Simulation summary

Cs3K3Te2SSe3 [R3] by DFT (LDA) → average electron effective mass 0.34 m0
MgAgCuIn [F-43m], (110) surface, 4.6 Å film by DFT-HSE06 → work function Φ 4.02 eV
Zn₂InSb₂ [P3̄m1, trigonal], (112̄0) surface, 6.5 Å thin film by DFT-r2SCAN → mean nearest-neighbour (NN) spacing 2.750 angstrom, distance between the top and bottom atomic planes of the slab 4.739 angstrom, smallest interatomic separation 2.646 angstrom
ordered Ga₀.₅Al₀.₅P₀.₇₅Sb₀.₂₅ [P3m1, trigonal], substitutional germanium on the aluminum site (GeAl) (next to 3 P and 1 Sb), doped with 25% germanium by DFT-HSE06 → calculated electronic gap between occupied and empty levels 0.000 eV
Cd₄HgZnS₆ [P3m1, trigonal], neutral lithium interstitial (Liᵢ), 36-site supercell, all Δμ = 0 relative to the elemental phases by r²SCAN+D3(BJ)-ATM → defect formation energy -0.48 eV
Rb₃OI [Pm3̄m, cubic], substitutional sulfur on the iodine site (SI), on 1 of 8 sublattice sites by DFT-r2SCAN → cell parameter a 5.537 angstrom, average nearest-neighbor distance at the 12-coordinate dopant site 3.696 angstrom, relative change in mean atomic volume -2.083 %
Ti₂Ge [P31m, trigonal], substitutional aluminum on the germanium site (AlGe) (site 1 of 2), on 1 of 9 sublattice sites by DFT-HSE06 → D(E) averaged from about 0.4 eV below to about 0.4 eV above EF 0.490 states/eV per atom
Ca5AuZn4 [P4/mmm], neutral Zn vacancy (site 1 of 2), 40-atom cell, from the pure elements by DFT (LDA) (remark: doubtful: it includes the strain energy of another functional's geometry) → defect formation energy 0.72 eV